DFT results

samarium gold oxide (Sm₃AuO₆) [P1̄]
functional: HSE06 hybrid DFT
static dielectric constant: 16

potassium thorium fluoride (K₅ThF₉) [Cmc2₁]
functional: the Bethe-Salpeter equation for an X-ray absorption spectrum (on r²SCAN's bands)
remark: at one of F's 7 sites
cross-section at the first peak of the F K edge by the Bethe-Salpeter equation: 0.99 Mb

sodium platinum selenide (Na₂PtSe₂) [Cmc2₁]
functional: HSE06+D3
magnetic moment: 0.0 μB/atom

lanthanum palladium antimonide (LaPdSb) [P6₃/mmc]
functional: r²SCAN+rVV10
formation energy: -1.3 eV/atom

Zn₂Sn₂AsP₃ [C2]
functional: r²SCANh
volume: 23 Å³/atom

cubic Hf3N4 [I-43d]
functional: r2SCAN meta-GGA
share of the heat-carrying phonons' scattering that is by four-phonon collisions at 300 K by the Boltzmann equation in r2SCAN: 4.8 %

hafnium zirconium oxide (HfZr₃O) [Pm3̄m]
functional: r2SCAN meta-GGA
coherence length without defects in r2SCAN: 859 nm
London penetration depth without defects in r2SCAN: 51 nm
product of λ and the phonons' mean square energy: 173 meV²
logarithmic mean energy of the phonons that couple in r2SCAN: 16.2 meV

molybdenum zinc nitride (Mo₃Zn₂N) [P4₁32]
functional: HSE06 hybrid DFT
density: 9.34 g/cm³
energy above competing phases: 35 meV/atom

zirconium tin telluride (ZrSnTe) [P4/nmm]
functional: the bands' velocities (r²SCAN, with PBEsol's spin-orbit correction)
plasma energy in r2SCAN: 1.91 eV

Fe-Co compound Fe₄Co₅ [I4/mmm], (310) face
functional: r2SCAN meta-GGA
work function: 4.1 eV

copper rhodium selenide (CuRh₂Se₄) [Fd3̄m]
functional: r2SCAN meta-GGA
magnetic moment: 0.0 μB/atom

Ti₄CN₂ [Cmcm]
functional: r2SCAN meta-GGA
magnetic moment: 0.0 μB/atom

ScAsO₃ [R3m]
functional: G₀W₀@r²SCAN
calculated excess of the least direct gap over the band gap by G0W0, before the exciton: 0.32 eV

yttrium selenide (YSe₅) [Cmcm]
functional: r²SCAN+D4
magnetic moment: 0.0 μB/atom

Al4CO4 [Cmc21]
functional: Boltzmann equation in r²SCAN
share of the lattice thermal conductivity that is tunnelling between modes at 300 K by the Boltzmann equation in r2SCAN: 0.55 %
ratio of the best direction's lattice thermal conductivity to the worst's at 300 K by the Boltzmann equation in r2SCAN: 1.61
lattice thermal conductivity in its worst direction at 300 K by the Boltzmann equation in r2SCAN: 37.01 W/(m K)
mean width of the phonons, as a share of their frequency, at 300 K by the Boltzmann equation in r2SCAN: 0.39 %
mean lattice thermal conductivity at 300 K by the Boltzmann equation in r2SCAN: 47.68 W/(m K)
mean lattice thermal conductivity in r2SCAN at 300 K in grains of 20 nm: 8.37 W/(m K)

titanium niobium aluminum carbide (TiNbAlC) [P3̄m1]
functional: linear response in r²SCAN
electron-phonon coupling λ: 0.20

Ag2MgSiTe4 [I-4]
functional: r²SCAN+rVV10
formation energy: -0.3 eV/atom

copper zinc aluminum sulfide (CuZn₂AlS₄) [I4̄]
functional: r2SCAN meta-GGA
mean linear thermal expansion at 300 K in the full quasi-harmonic approximation by r2SCAN: 7.9 10⁻⁶/K
share of the positive part of the expansion at 300 K that modes with a negative Grüneisen parameter cancel, by r2SCAN: 2 %

zinc-blende GeSi
functional: DFT (PBEsol)
refractive index by PBEsol's electronic permittivity: 4.16
lowest phonon that joins the band edges: 12.2 meV

hafnium titanium nitride (HfTi₃N) [Pmn2₁]
functional: r²SCAN+rVV10
magnetic moment: 0.0 μB/atom

lanthanum copper oxide (La₄Cu₂O) [I4/mmm], (213) face
functional: r2SCAN meta-GGA
surface energy: 0.9 J/m2

MgIrO4 [Cmmm]
functional: r2SCAN meta-GGA
remark: with spin-orbit coupling
energy above competing phases: 43 meV/atom

Tl3PO4 [P63]
functional: HSE06 hybrid DFT
calculated least direct gap: 3.57 eV

Hf2AlN MAX phase [P63/mmc]
functional: r2SCAN meta-GGA
density: 10.59 g/cm³
energy above competing phases: 34 meV/atom
states at Fermi level: 0.32 per eV per atom